When a Ta interstitial in baddeleyite-type hafnium dioxide (spin magnetic moments of 0 and 1 μB in charge states +5 and +4, respectively) is calculated with HSE06 (remark: the same atoms are lower as another defect; an unsure charge correction; the host also self-traps holes; such energies were too low in their lab check), the vertical transition energy for radiative hole capture, initial charge state +4 is 1.28 eV and the vertical hole photoionization energy of the defect in charge state +5 is 3.16 eV.